First-principles data

[r²SCAN on r²SCAN+rVV10 geometries] O(2×2)/Ru(0001) surface with hcp-site O at 1/4 ML coverage, surface Ru atom (bonded to H, O and 9 Ru; 1.1 Å below the adsorbate-free surface's top heavy atom; one of 3 alike) beside reacted SiH(NMe2)3 (split into C6H18N3Si (on O) and H (on Ru)), coverage 0.99 per nm² (remark: other products may be lower): ground-state Bader charge of Ru = 0.28 e, Bader charge of Ru with the core hole (hole charge included) = -0.04 e, range of initial-state Ru 3d5/2 core-level shifts among like atoms (max − min) = 0.21 eV